Simulation summary

LaNiAsO [P4/nmm, no. 129], r2SCAN structure; LAK + Boltzmann transport with a constant mean free path (remark: the same calculation in r2SCAN missed its lab check; the mean Hall coefficient's sign depends on the scattering that is assumed; so anisotropic that a polycrystal's value can lie far from the mean; numerically unsure, as it hardly conducts in one direction); ordinary R$_{H}$ at 295 K (H ∥ a, low-field limit, negative if electron-like) 0.859 ×10⁻¹⁰ m³/C; low-field ordinary Hall coefficient R$_{H}$ at 295 K for B ∥ c -0.978 ×10⁻¹⁰ m³/C; directional mean of the ordinary Hall coefficient for ω$_{cτ}$ ≪ 1 at 295 K (R$_{H}$ < 0 for electrons) 0.246 ×10⁻¹⁰ m³/C
CaSn3 [Pm-3m], r2SCAN structure; r2SCAN + spin-orbit coupling + Boltzmann transport with a constant relaxation time (remark: the same calculation in r2SCAN missed its lab check on Hall coefficients for a constant mean free path; the lattice has imaginary phonons at 295 K in one or more functionals); 295 K ordinary Hall coeff. (low field, − for electrons, + for holes) 3.51 ×10⁻¹⁰ m³/C
Zr$_{5}$Sn$_{3}$S [P6$_{3}$/mcm, no. 193], r2SCAN structure; r2SCAN + spin-orbit coupling + Boltzmann transport with a constant relaxation time (remark: the same calculation in r2SCAN missed its lab check on Hall coefficients for a constant mean free path; a component's sign depends on the scattering that is assumed; so anisotropic that a polycrystal's value can lie far from the mean); ordinary R$_{H}$ at 295 K (H ∥ a, low-field limit, negative if electron-like) 7.75 ×10⁻¹⁰ m³/C; low-field ordinary Hall coefficient R$_{H}$ at 295 K for B ∥ c 1.90 ×10⁻¹⁰ m³/C; directional mean of the ordinary Hall coefficient for ω$_{cτ}$ ≪ 1 at 295 K (R$_{H}$ < 0 for electrons) 5.80 ×10⁻¹⁰ m³/C
skutterudite LaOs$_{4}$P$_{12}$, r2SCAN structure; r2SCAN + spin-orbit coupling + Boltzmann transport with a constant relaxation time (remark: the same calculation in r2SCAN missed its lab check on Hall coefficients for a constant mean free path); 295 K ordinary Hall coeff. (low field, − for electrons, + for holes) 16.9 ×10⁻¹⁰ m³/C
CsCl-type YTl, r2SCAN structure; r2SCAN + Boltzmann transport with a constant relaxation time (remark: this method missed its lab check on Hall coefficients for a constant mean free path); 295 K ordinary Hall coeff. (low field, − for electrons, + for holes) -8.82 ×10⁻¹⁰ m³/C
YNiAl [P-62m, no. 189], r2SCAN structure; r2SCAN + spin-orbit coupling + Boltzmann transport with a constant relaxation time (remark: the same calculation in r2SCAN missed its lab check on Hall coefficients for a constant mean free path; a component's sign depends on the scattering that is assumed; so anisotropic that a polycrystal's value can lie far from the mean); ordinary R$_{H}$ at 295 K (H ∥ a, low-field limit, negative if electron-like) 2.17 ×10⁻¹⁰ m³/C; low-field ordinary Hall coefficient R$_{H}$ at 295 K for B ∥ c 0.578 ×10⁻¹⁰ m³/C; directional mean of the ordinary Hall coefficient for ω$_{cτ}$ ≪ 1 at 295 K (R$_{H}$ < 0 for electrons) 1.64 ×10⁻¹⁰ m³/C
BaAg$_{5}$ [P6/mmm, no. 191], r2SCAN structure; LAK + Boltzmann transport with a constant relaxation time (remark: the same calculation in r2SCAN missed its lab check on Hall coefficients for a constant mean free path; a component's sign depends on the scattering that is assumed; so anisotropic that a polycrystal's value can lie far from the mean); ordinary R$_{H}$ at 295 K (H ∥ a, low-field limit, negative if electron-like) 0.752 ×10⁻¹⁰ m³/C; low-field ordinary Hall coefficient R$_{H}$ at 295 K for B ∥ c -7.42 ×10⁻¹⁰ m³/C; directional mean of the ordinary Hall coefficient for ω$_{cτ}$ ≪ 1 at 295 K (R$_{H}$ < 0 for electrons) -1.97 ×10⁻¹⁰ m³/C
SrZn2Ge2 [I4/mmm], r2SCAN structure; PBEsol + Boltzmann transport with a constant mean free path (remark: the same calculation in r2SCAN missed its lab check); ordinary R$_{H}$ at 295 K (H ∥ a, low-field limit, negative if electron-like) 6.21 ×10⁻¹⁰ m³/C; low-field ordinary Hall coefficient R$_{H}$ at 295 K for B ∥ c -1.25 ×10⁻¹⁰ m³/C; directional mean of the ordinary Hall coefficient for ω$_{cτ}$ ≪ 1 at 295 K (R$_{H}$ < 0 for electrons) 3.72 ×10⁻¹⁰ m³/C
Hg$_{3}$Tl [Pm-3m, no. 221], r2SCAN structure; LAK + Boltzmann transport with a constant relaxation time (remark: the same calculation in r2SCAN missed its lab check on Hall coefficients for a constant mean free path); 295 K ordinary Hall coeff. (low field, − for electrons, + for holes) -4.56 ×10⁻¹⁰ m³/C
MoCoB [Pnma, no. 62], r2SCAN structure, axes b < a < c; LAK + Boltzmann transport with a constant mean free path (remark: the same calculation in r2SCAN missed its lab check); ordinary R$_{H}$ at 295 K (H ∥ a, low-field limit, negative if electron-like) 6.29 ×10⁻¹⁰ m³/C; ordinary Hall effect (OHE) coefficient in a weak b-axis magnetic field at 295 K (negative for electrons) 5.74 ×10⁻¹⁰ m³/C; low-field ordinary Hall coefficient R$_{H}$ at 295 K for B ∥ c -5.38 ×10⁻¹⁰ m³/C; directional mean of the ordinary Hall coefficient for ω$_{cτ}$ ≪ 1 at 295 K (R$_{H}$ < 0 for electrons) 2.21 ×10⁻¹⁰ m³/C
full-Heusler LiIrGa$_{2}$, r2SCAN structure; r2SCAN + spin-orbit coupling + Boltzmann transport with a constant mean free path (remark: the same calculation in r2SCAN missed its lab check); 295 K ordinary Hall coeff. (low field, − for electrons, + for holes) 0.436 ×10⁻¹⁰ m³/C
Rh3Bi2S2 [C2/m], r2SCAN structure, axes c < b < a; r2SCAN + spin-orbit coupling + Boltzmann transport with a constant mean free path (remark: the same calculation in r2SCAN missed its lab check; a component's sign depends on the scattering that is assumed; so anisotropic that a polycrystal's value can lie far from the mean); directional mean of the ordinary Hall coefficient for ω$_{cτ}$ ≪ 1 at 295 K (R$_{H}$ < 0 for electrons) 3.10 ×10⁻¹⁰ m³/C
Pd$_{2}$In$_{3}$ [P-3m1, no. 164], r2SCAN structure; PBEsol + Boltzmann transport with a constant mean free path (remark: the same calculation in r2SCAN missed its lab check); ordinary R$_{H}$ at 295 K (H ∥ a, low-field limit, negative if electron-like) 2.29 ×10⁻¹⁰ m³/C; low-field ordinary Hall coefficient R$_{H}$ at 295 K for B ∥ c 2.66 ×10⁻¹⁰ m³/C; directional mean of the ordinary Hall coefficient for ω$_{cτ}$ ≪ 1 at 295 K (R$_{H}$ < 0 for electrons) 2.42 ×10⁻¹⁰ m³/C
BaPb [Cmcm, no. 63], r2SCAN structure, axes c < a < b; HSE06 + Boltzmann transport with a constant relaxation time (remark: the same calculation in r2SCAN missed its lab check on Hall coefficients for a constant mean free path; a component's sign depends on the scattering that is assumed; so anisotropic that a polycrystal's value can lie far from the mean); ordinary R$_{H}$ at 295 K (H ∥ a, low-field limit, negative if electron-like) -36.7 ×10⁻¹⁰ m³/C; ordinary Hall effect (OHE) coefficient in a weak b-axis magnetic field at 295 K (negative for electrons) 6.56 ×10⁻¹⁰ m³/C; low-field ordinary Hall coefficient R$_{H}$ at 295 K for B ∥ c -27.9 ×10⁻¹⁰ m³/C; directional mean of the ordinary Hall coefficient for ω$_{cτ}$ ≪ 1 at 295 K (R$_{H}$ < 0 for electrons) -19.4 ×10⁻¹⁰ m³/C
La$_{2}$MgNi$_{2}$ [P4/mbm, no. 127], r2SCAN structure; PBEsol + Boltzmann transport with a constant mean free path (remark: the same calculation in r2SCAN missed its lab check); ordinary R$_{H}$ at 295 K (H ∥ a, low-field limit, negative if electron-like) -0.782 ×10⁻¹⁰ m³/C; low-field ordinary Hall coefficient R$_{H}$ at 295 K for B ∥ c -0.704 ×10⁻¹⁰ m³/C; directional mean of the ordinary Hall coefficient for ω$_{cτ}$ ≪ 1 at 295 K (R$_{H}$ < 0 for electrons) -0.756 ×10⁻¹⁰ m³/C
PdSn$_{4}$ [Ccce, no. 68], r2SCAN structure, axes c < a < b; r2SCAN + Boltzmann transport with a constant relaxation time (remark: this method missed its lab check on Hall coefficients for a constant mean free path; the mean Hall coefficient's sign depends on the scattering that is assumed); ordinary R$_{H}$ at 295 K (H ∥ a, low-field limit, negative if electron-like) 1.35 ×10⁻¹⁰ m³/C; ordinary Hall effect (OHE) coefficient in a weak b-axis magnetic field at 295 K (negative for electrons) 1.32 ×10⁻¹⁰ m³/C; low-field ordinary Hall coefficient R$_{H}$ at 295 K for B ∥ c 1.99 ×10⁻¹⁰ m³/C; directional mean of the ordinary Hall coefficient for ω$_{cτ}$ ≪ 1 at 295 K (R$_{H}$ < 0 for electrons) 1.55 ×10⁻¹⁰ m³/C